r2SCAN+rVV10 run on Cr2RuSb6 (Pnnm) finished: enthalpy of formation = -0.1 eV/atom
r2SCAN+rVV10 run on Cu3Mn3O8 (P43212) finished: enthalpy of formation = -1.6 eV/atom
r2SCAN run on Rh2BeSi (Fm-3m) finished: enthalpy of formation = -0.9 eV/atom
r2SCAN run on cubic Y3Sn (Pm-3m, cubic) finished: enthalpy of formation = -0.5 eV/atom
r2SCAN run on hexagonal TiIn2Ge (P63/mmc, hexagonal) finished: enthalpy of formation = 0.0 eV/atom
r2SCAN+rVV10 run on monoclinic NiAuTe (Cm, monoclinic) finished: enthalpy of formation = -0.1 eV/atom
r2SCAN+rVV10 run on triclinic FeScGeSe5 (P-1, triclinic) finished: enthalpy of formation = -0.8 eV/atom
r2SCAN+rVV10 run on monoclinic LaNbSe4 (P2/c, monoclinic) finished: enthalpy of formation = -1.4 eV/atom
r2SCAN run on orthorhombic CoGaAl (Cmmm, orthorhombic) finished: enthalpy of formation = -0.3 eV/atom
r2SCAN run on tetragonal Nb2Si (I4/mcm, tetragonal), non-spin-polarized finished: enthalpy of formation = -0.6 eV/atom
r2SCAN run on K8Ag2MoS8 (P2/c) finished: enthalpy of formation = -1.0 eV/atom
r2SCAN run on rhombohedral TlFeO3 (R3m, rhombohedral) finished: enthalpy of formation = -1.2 eV/atom
r2SCAN run on monoclinic ZnScNb2N5 (Cm, monoclinic) finished: enthalpy of formation = -1.1 eV/atom
r2SCAN run on hexagonal LaHg2 (P6/mmm, hexagonal) finished: enthalpy of formation = -0.6 eV/atom
r2SCAN+U+rVV10 run on TaVI6 (P42/m) finished: enthalpy of formation = -0.6 eV/atom
r2SCAN+rVV10 run on tetragonal CaB2C2 (P4/mbm, tetragonal) finished: enthalpy of formation = -0.4 eV/atom
r2SCAN run on Cs2PtHg (Cmcm) finished: enthalpy of formation = -0.2 eV/atom
r2SCAN run on tetragonal Co2Pd5PbSeS (I4mm, tetragonal) finished: enthalpy of formation = -0.2 eV/atom
r2SCAN run on tetragonal SrCr3Si (P4/nmm, tetragonal) finished: enthalpy of formation = -0.1 eV/atom
HSE06 run on orthorhombic Hg2W9O27 (Cmc21, orthorhombic) finished: enthalpy of formation = -2.0 eV/atom
r2SCAN run on VWN3 (P-6m2) finished: enthalpy of formation = -0.6 eV/atom
r2SCAN run on orthorhombic CaMnTiN3 (Cmcm, orthorhombic) finished: enthalpy of formation = -1.3 eV/atom
r2SCAN run on tetragonal SrMn2Co2Al2Ge2 (I4mm, tetragonal) finished: enthalpy of formation = -0.4 eV/atom
r2SCAN run on ZrSi3 (Cmcm) finished: enthalpy of formation = -0.4 eV/atom